Calculated properties

Compound & Space group & Functional & Result \\
\hline
VCr3N & P4/mmm & r2SCAN & B0 159 GPa \\
Zr6Ni2Sn & Immm & r2SCAN & density ρ 7.12 g/cm³; signed distance to the hull of all other phases (positive above) 106 meV/atom; E_coh per atom 5.48 eV per atom; Fermi-level density of states 1.21 per eV per atom \\